Rh(CH2CHCH2)(CO)* → Rh(CH2CHCH2)* + CO* on Rh(111) / RPBE//rev-vdW-DF2 (remark: an earlier saddle may be higher) / activation barrier relative to the adsorbed reactant: 0.21 eV
the reaction Ru(OH)* → Ru* + OH* on Al-terminated RuAl(100) / rev-vdW-DF2 (remark: this method missed its lab check) / activation barrier relative to the adsorbed reactant: 0.21 eV
splitting of CHCCHCC* into CHCC* + CHC* on the mixed aluminum/iridium-terminated IrAl(110) surface / r²SCAN+rVV10//rev-vdW-DF2 (remark: the same calculation in rev-vdW-DF2 missed its lab check) / activation barrier relative to the adsorbed reactant: 2.28 eV
reaction H2* → 2 H* on Al-terminated γ-TiAl(110) / optB88-vdW//rev-vdW-DF2 (remark: the same calculation in rev-vdW-DF2 missed its lab check; a lower path, on which other bonds change too, may exist) / activation barrier relative to the adsorbed reactant: 0.94 eV / transition-state energy relative to the gas-phase reactant: 0.88 eV
surface reaction Ti(NH2)F4_ads → Ti(NH)F4_ads + H_ads on TiN(100), N/Ti termination / optB88-vdW//rev-vdW-DF2 (remark: the same calculation in rev-vdW-DF2 missed its lab check) / activation barrier relative to the adsorbed reactant: 1.34 eV
reaction NiCp2* → Ni(cyclo[CCHCHCHCH])(Cp)* + H* on Ni/Si-terminated NiSi(111) precovered with 2.6 H per nm², supercell area of 1.54 nm² / optB88-vdW//rev-vdW-DF2 (remark: the same calculation in rev-vdW-DF2 missed its lab check on clean surfaces' barriers) / activation barrier relative to the adsorbed reactant: 1.00 eV / transition-state destabilization relative to the clean surface, both energies referenced to the gas (positive = less stable): 0.36 eV
surface reaction AlH3Cl_ads → AlH2Cl_ads + H_ads on RhAl(110), Al/Rh termination / rev-vdW-DF2 (remark: this method missed its lab check) / activation barrier relative to the adsorbed reactant: 0.06 eV
the reaction SiN(C(CH3)(NCH(CH3)2))(CH(CH3)2)* → iPr-amd* + Si* on Cu(111), iPr-amd: N,N'-diisopropylacetamidinate / r²SCAN+rVV10//rev-vdW-DF2 (remark: the same calculation in rev-vdW-DF2 missed its lab check) / activation barrier relative to the adsorbed reactant: 0.87 eV